{"compound": "CaSnTeO₆", "space_group": "P312", "system": "+1% strain applied along the [11̄00] axis", "method": "SG4", "mean atomic volume [Å^3/atom]": 14}
{"compound": "Ga₂S₂Te", "space_group": "I4₁md", "system": "-3% biaxial strain in (110), no Poisson relaxation", "method": "SevenNet-0 (machine-learned potential)", "E(ε) − E(0) [meV atom⁻¹]": 7.570, "average in-plane stress (σ_xx + σ_yy)/2 (tensile > 0) [GPa]": -1.604}
{"compound": "Mo₄Mn₅CrFe₂", "space_group": "C2/m", "method": "HSE06", "DOS within ~0.4 eV of E_F [states/eV per atom]": 0.737}
{"compound": "Pt₂NiZn", "space_group": "I4/mmm", "system": "AFM, alternating (110) planes", "method": "r2SCAN", "net magnetization [μ_B/atom]": 0.0}
{"compound": "Ga3In4As4Sb3", "space_group": "R3m", "system": "at 8 GPa", "method": "r2SCAN", "lattice parameter a [Å]": 4.171, "lattice constant c [Å]": 71.52, "crystal density [g/cm3]": 6.165, "mean nearest-neighbor separation [Å]": 2.478, "shortest Sb–neighbor distance in the first coordination shell [Å]": 2.555, "longest Sb bond length in the first coordination shell [Å]": 2.725}
{"compound": "TiMo₂S₈", "space_group": "P3̄m1", "method": "rev-vdW-DF2", "remark": "doubtful: the gap is so narrow that the bands may be inverted", "electron band mass [m0]": 2.82}
{"compound": "VMnFeGa", "space_group": "P4̄3m", "method": "PBEsol", "DOS within ~0.4 eV of E_F [states/eV per atom]": 0.716, "degree of spin polarisation around E_F [%]": -53.92, "modulus of rigidity (Hill average) [GPa]": 117.6, "Hill-averaged Young's modulus [GPa]": 302.1, "highest Γ-point phonon frequency of the simulation cell [cm-1]": 315.1, "largest atomic spin magnetic moment [Bohr magnetons]": 0.971}
{"compound": "NaAuC2", "space_group": "P4/mmm", "system": "+1% biaxial strain in the (001) plane", "method": "SCAN+rVV10", "mean atomic volume [Å^3/atom]": 18}
{"compound": "Mn₂PbAl", "space_group": "P4/mmm", "method": "HLE17", "remark": "doubtful: the cells may differ in a second way, such as a distortion that only some of them made, so their differences needn't come from the stated change", "largest atomic spin magnetic moment [Bohr magnetons]": 3.713}
{"compound": "CuAgAl2S3Te", "space_group": "P1", "system": "P1 order with 50% unlike pairs", "method": "PET-OMat-S (machine-learned potential)", "mean atomic volume [Å^3/atom]": 23}
{"compound": "tetragonal tungsten bronze K₂LaNb₅O₁₅", "space_group": "P4/mbm", "system": "(001) plane strained biaxially by -3.6%", "method": "r2SCAN", "mean atomic volume [Å^3/atom]": 13}
{"compound": "TiMo₃W₂PtCu", "space_group": "Pm", "method": "HSE06", "E_f [eV atom⁻¹]": 0.0}
{"compound": "BTe", "space_group": "P-3m1", "system": "on the lattice of BSe", "method": "revM11", "remark": "doubtful: the step to a band edge, which was taken from another method's bands, may not hold here", "calculated bandgap [eV]": 4.6}
{"compound": "Hf₄CP", "space_group": "I4₁md", "method": "SevenNet-0 (machine-learned potential)", "lowest optical phonon frequency at Γ (imaginary shown as negative) [cm-1]": -42.75}
{"compound": "Cs₂CaPbBr₆", "space_group": "Fm3̄m", "method": "r2SCAN", "harmonic mean of the directional hole effective masses [m0]": 1.184}
{"compound": "Ba3SiN3", "space_group": "R-3", "method": "MACE-MPA-0+D3(BJ) (machine-learned potential)", "bulk modulus B [GPa]": 53}
{"compound": "Se₂O", "space_group": "C2", "method": "r2SCAN+D3(BJ)", "bulk modulus B [GPa]": 22}
{"compound": "NbCo₂", "space_group": "P6₃/mmc", "method": "AM05", "DOS within ~0.4 eV of E_F [states/eV per atom]": 1.471, "degree of spin polarisation around E_F [%]": -6.03, "largest atomic spin magnetic moment [Bohr magnetons]": 0.570}
{"compound": "wurtzite CdSe", "space_group": "P6₃mc", "measured": "electron mass = 0.13 m_e (wurtzite, 300 K)", "method": "HSE06", "electron band mass [m0]": 0.11}
{"compound": "HgBr₂", "space_group": "Cmc2₁", "system": "at a pressure of 1.5 GPa", "measured": "HgBr2 (Cmc21) at ambient pressure: band gap = 3.6 eV", "method": "GW (G0W0@PBE)", "calculated direct gap E_g,dir [eV]": 3.230}
{"compound": "rutile IrO₂", "measured": "formation enthalpy = -242.7 kJ/mol (298.15 K)", "method": "WC", "remark": "doubtful: it includes the strain energy of another functional's geometry", "E_f [eV atom⁻¹]": -0.9}
{"compound": "FeSi-type CoSi", "system": "-1% strain applied along the [111] axis", "method": "r2SCAN", "mean atomic volume [Å^3/atom]": 10}
{"compound": "Cu₂ScAlSe₄", "space_group": "Aem2", "method": "r2SCAN", "E_f [eV atom⁻¹]": -0.9}
{"compound": "Mg3Y2Co2", "space_group": "C2/m", "system": "+1.5% biaxial strain in the (010) plane", "method": "PBEsol", "DOS within ~0.2 eV of E_F [states/eV per atom]": 0.783, "E(ε) − E(0) [meV atom⁻¹]": 1.532, "average in-plane stress (σ_xx + σ_yy)/2 (tensile > 0) [GPa]": 0.810}